MgY2Se4 (space group Aem2) / PBEsol / density: 3.897 g/cm³ / mean distance to the nearest neighbour: 2.633 Å / lattice constant a: 8.291 Å / lattice constant b: 8.471 Å / lattice constant c: 12.57 Å
ZrSi3C2Ge2 (space group P-4m2) / r²SCAN / density: 4.692 g/cm³ / mean distance to the nearest neighbour: 2.136 Å / lattice constant a: 3.101 Å / lattice constant c: 12.69 Å / mean distance from the Zr site to its 8 nearest neighbours: 2.947 Å
SbGaF6 (space group R-3) / r²SCAN / density: 4.506 g/cm³ / lattice constant a: 5.215 Å / lattice constant c: 14.34 Å / mean distance from the Sb site to its 6 nearest neighbours: 2.199 Å
VMoB2 (space group Cm) / r²SCAN / density: 7.214 g/cm³ / mean distance to the nearest neighbour: 2.042 Å / lattice constant a: 8.811 Å / lattice constant b: 6.051 Å / lattice constant c: 6.221 Å / β of the conventional cell: 110.7 °
Mg3Sn3Se4Te2 (space group C2/m) / r²SCAN / density: 5.297 g/cm³ / mean distance to the nearest neighbour: 2.875 Å / lattice constant a: 13.10 Å / lattice constant b: 5.991 Å / lattice constant c: 8.364 Å / β of the conventional cell: 107.2 °
LuAu2O4 (space group I4_1/a) / r²SCAN / density: 11.96 g/cm³ / mean distance to the nearest neighbour: 2.124 Å / lattice constant a: 5.936 Å / lattice constant c: 9.972 Å / mean distance from the Au site to its 4 nearest neighbours: 2.094 Å
TiPtGe (space group P2_1/m) / r²SCAN / density: 11.23 g/cm³ / mean distance to the nearest neighbour: 2.567 Å / lattice constant a: 4.044 Å / lattice constant b: 3.639 Å / lattice constant c: 6.441 Å / β of the conventional cell: 100.0 °
Ru4Pt2NiAl7 (space group C2/m) / PBEsol / density: 9.414 g/cm³ / mean distance to the nearest neighbour: 2.531 Å / lattice constant a: 12.63 Å / lattice constant b: 4.198 Å / lattice constant c: 8.894 Å / β of the conventional cell: 128.8 °